rutile magnesium difluoride in P4₂/mnm, Rh(Mg); DD-RSH-CAM (remark: a further charge may be stable; the carriers may be the host's own; a charge may not be stable); highest stable charge state 2 e
ordered In₀.₁₂₅Al₀.₈₇₅N in Cm, Pdᵢ, alloy with an ordered atomic arrangement; r2SCAN with HSE06 band edges (remark: a lower state may be missing; a further charge may be stable; a charge may not be stable); highest stable charge state 4 e
ordered Ga₀.₂₅Al₀.₇₅P in P4̄3m, Ir(Ga), alloy with an ordered atomic arrangement; DD-RSH-CAM; highest stable charge state 2 e; q_min (lowest stable charge state) -1 e
silicon carbodiimide nitride in Aea2, Mo(C); r2SCAN with HSE06 band edges (remark: a further charge may be stable); highest stable charge state 2 e
anosovite-type tritantalum pentanitride, Bi(Ta), Wyckoff 4c, CN = 6 (N), d_avg = 2.08 Å; hybrid DFT (HSE06); highest stable charge state 4 e; q_min (lowest stable charge state) -2 e
rock-salt PbSe in Fm-3m, interstitial Ru; hybrid DFT (HSE06) (remark: a lower state may be missing; a charge may not be stable; this method missed its lab check); highest stable charge state 3 e
trigonal tellurium in P3₁21, Feᵢ; hybrid DFT (HSE06) (remark: a lower state may be missing; a charge may not be stable; a further charge may be stable; this method missed its lab check); highest stable charge state 2 e
YAG (Y3Al5O12) in Ia-3d, interstitial Ni; hybrid DFT (HSE06) (remark: a lower state may be missing; a further charge may be stable; this method missed its lab check); highest stable charge state 3 e; q_min (lowest stable charge state) 0.00 e